Computed values

With ωB97X-D3(BJ), we obtain for the transition state of the gas-phase reaction Ru(acac)2(CO) + SiH3NHSiH3 → RuH(N(SiH3)2)(acac)2(CO) (singlet path; second reactant: a molecular model of an imide bridge; surface modeled: silicon nitride; acac: acetylacetonate) a H-N distance (breaking bond) of 2.65 Å, a H-N Mayer bond order (breaking bond) of 0.00, a Ru-H distance (forming bond) of 1.63 Å, a Ru-H Mayer bond order (forming bond) of 0.55, a Ru-N distance (forming bond) of 2.05 Å and a Ru-N Mayer bond order (forming bond) of 0.73. Calculations on the RC for the gas-phase protolysis V(N(CH3)2)4 + HCOOH → V(N(CH3)2)3(HCOO) + HN(CH3)2 (doublet) with ωB97X-D3(BJ) yield a H-N distance (bond that the reaction forms) of 1.64 Å and a H-N Mayer bond order (bond that the reaction forms) of 0.15. Calculations on the transition state of the gas-phase protolysis Ru(Me-amd)2(CO)2 + CH3OH → Ru(Me-amd)(CH3O)(CO)2 + HMe-amd (singlet path; HMe-amd: N,N'-dimethylacetamidine, Me-amd: N,N'-dimethylacetamidinate) with ωB97X-D3(BJ) yield a H-N distance (forming bond) of 1.66 Å and a H-N Mayer bond order (forming bond) of 0.08.